First-principles data

Task: estimate the rev-vdW-DF2 result for ordered BiSbS0.5Te2.5 [P2/m, monoclinic] (biaxially strained by +1.5% in the (001) plane).
Answer: volume 32.8 Å³/atom

Q: What does r²SCAN give for intermetallic Rh3Co4Ni [Pm, monoclinic]?
A: The net magnetic moment is 1.38 μB/atom.

Task: estimate the MACE-MPA-0 (machine-learned potential) result for BaHfAs2O8 [C2/m, monoclinic] (remark: without LO-TO splitting).
Answer: highest zone-center phonon frequency 904 cm-1

Task: estimate the BLYP result for ordered Mg0.25Zn0.75S0.25Te0.75 [Amm2, orthorhombic] (uniaxial strain ∥ [100]: +2%).
Answer: hole mass (harmonic mean over directions) 0.317 m_e